Computed values

Formula & Space group & Theory & Result \\
\hline
SrPb$_{2}$MnBr$_{8}$ & P2/m & r2SCAN+U+rVV10 & sizes of spin moments (with spin-orbit coupling, Mn) 4.57 μB \\
LaRhIrSb$_{2}$ & P4/nmm & r2SCAN meta-GGA & sizes of spin moments (with spin-orbit coupling, Rh) 0.38 μB \\
HfFeRhAl & F-43m & r2SCAN meta-GGA & sizes of spin moments (with spin-orbit coupling, Fe) 0.73 μB \\
RbOsSbO6 & Imma & r2SCAN meta-GGA & sizes of spin moments (with spin-orbit coupling, Os) 0.68 μB \\
Ag$_{3}$NpCl$_{8}$ & R$\bar{3}$m & r2SCAN+rVV10 & sizes of spin moments (with spin-orbit coupling, Np) 2.67 μB \\
NpTaO$_{4}$ & P2/c & r2SCAN+U & sizes of spin moments (with spin-orbit coupling, Np) 3.29 μB \\
NaCa$_{3}$IrO$_{6}$ & R$\bar{3}$c & r2SCAN meta-GGA & sizes of spin moments (with spin-orbit coupling, Ir) 0.69 μB \\
Sr$_{2}$OsO$_{5}$ & Pnma & r2SCAN meta-GGA & sizes of spin moments (with spin-orbit coupling, Os) 0.65 μB \\